Calculated properties

When O_i in amorphous InGaZnO4 generated with a cooling rate of 270 K/ps (charge -2, as an oxide ion, with O bonded to Zn at 1.97 Å, Zn at 2.04 Å, In at 2.11 Å, In at 2.20 Å) is calculated with DFT-r2SCAN (remark: a learned potential made the glass), the maximum harmonic wavenumber ν̃_max of the defect atoms, host held fixed is 579 cm⁻¹ and the QTAIM charge of that O atom is -1.30 e.

We ran DFT-r2SCAN on F_O in amorphous Ga-Zn oxide (Ga:Zn = 1:1) (q = -1, F⁻ + 2 e⁻ trapped nearby, d(F–Ga) = 1.91 Å, d(F–Zn) = 1.96 Å) (remark: a learned potential made the glass) and found that its maximum harmonic wavenumber ν̃_max of the defect atoms, host held fixed is 438 cm⁻¹ and its QTAIM charge of that F atom is -0.80 e.

We ran DFT-r2SCAN on the fluorine-on-oxygen substitutional defect in amorphous indium-gallium-zinc oxide (In:Ga:Zn molar ratio of 2:1:1) (charge +1 cell, F ion (fluoride) at 2.01 Å and 2.02 Å from Ga and 2.28 Å from In) (remark: a learned potential made the glass) and found that its maximum harmonic wavenumber ν̃_max of the defect atoms, host held fixed is 386 cm⁻¹ and its QTAIM charge of that F atom is -0.80 e.